Calculated properties

With MACE-MPA-0 (machine-learned potential), we obtain for tetragonal Mg$_{2}$Y$_{3}$Hf (P4/mmm) a formation energy of 0.00 eV/atom. Calculations on rhombohedral Na$_{3}$LuF$_{6}$ (R3) with r2SCAN+SOC yield a calculated band gap of 5.77 eV. Calculations on monoclinic Sr$_{2}$Sc$_{2}$O$_{5}$ (C2/m) with N12 yield a lowest optical phonon at the zone centre (negative if imaginary) of 101.8 cm⁻¹. Calculations on tetragonal HfTiAl$_{2}$ (P4/mmm) (applied [001]–[110] shear of +3%) with DFT (PBEsol) (remark: without LO-TO splitting) yield a highest zone-center phonon of 318 cm-1. Calculations on cubic Sr$_{2}$TiGeO$_{6}$ (Fm-3m) with DFT (PBEsol) yield a lowest optical phonon at the zone centre (negative if imaginary) of 35.61 cm⁻¹, a mean electronic relative permittivity of 5.184, a mean lattice thermal conductivity at 300 K of 7.768 W/(m K), a mean lattice thermal conductivity at 300 K with a single isotope of each element of 7.816 W/(m K), a long-wavelength refractive index (mean over directions) of 2.277 and a birefringence (extraordinary less ordinary index) of 0.000. Calculations on rhombohedral Mg$_{2}$BiSbO$_{6}$ (R-3) with HSE06 hybrid DFT yield a calculated smallest direct gap of 4.398 eV. Calculations on trigonal InGa$_{3}$N$_{2}$As$_{2}$ (P3m1) with DFT (PBEsol) yield a formation energy of 0.00 eV/atom. Calculations on monoclinic Fe$_{2}$Al$_{3}$Ga (C2) with r2SCAN+rVV10 yield a volume of 12.5 Å³/atom. Calculations on rhombohedral Ti$_{7}$TaC$_{4}$ (R3m) with GFN1-xTB (tight binding) yield a bulk modulus of 205 GPa. Calculations on tetragonal CaCuO$_{2}$ (P4/mmm) ((110) in-plane biaxial strain of +1.6%, no out-of-plane cell relaxation) with WC yield a density of states within about 0.2 eV of the Fermi level of 0.180 states/eV per atom, a mean Fermi velocity of 6.617 10⁵ m/s, an energy relative to the unstrained cell of 5.345 meV/atom and a mean in-plane stress, positive in tension of 4.524 GPa. With DFT (PBEsol), we obtain for tetragonal AuRhIn$_{2}$ (P4/mmm) a formation energy of -0.22 eV/atom. Calculations on wolframite-type NiMoO4 (P2/c) (-2% biaxial strain in the (010) plane) with HSE12s (remark: not the ground state) yield a magnetic moment of 0.33 μB/atom.